{"formula": "Ir diffusion in bulk hcp Ru", "xc": "DFT (PBEsol)", "remark": "the same calculation in r2SCAN missed its lab check", "activation energy of diffusion, Ea, with any defect formation energy included [eV]": 5.70}